crystal; system; method; remark; result
oxygen vacancy with an added nitrogen atom near the interface of monoclinic HfO2(001) deposited on amorphous SiO2; distance to interface 2 = 0.8 Å, in m-HfO2; HSE06; "one site in one model; not checked against measurements"; "detachment energy of nitrogen as a free atom, with the charge state staying at +1 4.09 eV; detachment energy of nitrogen as a free atom, with the charge state staying at 0 5.64 eV; detachment energy of nitrogen as a free atom, with the charge state staying at -1 8.57 eV; binding energy (positive if bound) relative to a free N atom (Fermi level at the CBM of monoclinic HfO2) 8.57 eV"
N at a regular Si–Si bond near the interface of SiO2 on Si0.75Ge0.25(001) held at the Si lattice constant by strain; at a depth of 1.6 Å in the Si0.75Ge0.25 from interface 1; r2SCAN; "one site in one model; its rebonding leaves an atom further out short of a bond; not checked against measurements"; "detachment energy of nitrogen as a free atom, with the charge state staying at 0 5.98 eV; energy released on binding a free N atom with the Fermi level at the bottom of the Si0.75Ge0.25 conduction band 6.29 eV"